Calculated properties

compound, system, theory, remark, result
freestanding (001)-oriented tetragonal HfO₂ (P42/nmc) thin film with a thickness of 6 cation layers, "indices w.r.t. 3.6×3.6×5.2 Å cell, O swapped for 2 Cl on both sides, 1× per side per 25 Å²", HSE06 on r²SCAN+rVV10 geometries, "not checked against measurements; the film left that phase as it relaxed, and what it became depends on the search; the k-mesh can miss a band edge", surface ionization potential on the side where the vacuum level lies higher 9.01 eV; IE (lower-E_vac face) 7.82 eV; electron affinity of the surface with the higher vacuum level 4.72 eV; depth of the conduction band minimum below the lower of the two surface vacuum levels 3.53 eV; computed band gap Eg (counting any surface states) 4.3 eV
"slab model of the orthorhombic Pca21 Hf₀.₅Zr₀.₅O₂ (111) surface (free-standing, 3 cation layers)", "c-axis polarization, alternating hafnium and zirconium planes, uptake of 1 OH⁻ per 45 Å² on the positive face and as many H⁺ on the negative face", one-shot HSE06 on r²SCAN+rVV10 orbitals and geometries, not checked against measurements; sensitive to the arrangement of H; the k-mesh can miss a band edge, IP of the P+ surface 7.34 eV; ionization energy of the negative polar surface 6.91 eV; electron affinity χ of the positively poled surface 1.89 eV; electron affinity (negative polarization face) 1.46 eV; computed band gap Eg (counting any surface states) 5.5 eV
free-standing (111) slab of nonpolar orthorhombic (Pbcn) ZrO₂ with 8 cation layers, "bare slab, Miller indices for a 5.0 × 5.6 × 5.2 Å cell", r²SCAN+rVV10, the same calculation in HSE06 missed its lab check; the Pbcn crystal isn't quite a minimum; it may have no barrier to the lower form; only metastable; the k-mesh can miss a band edge, mean bulk-based ionization potential (IP) of the top and bottom surfaces 7.53 eV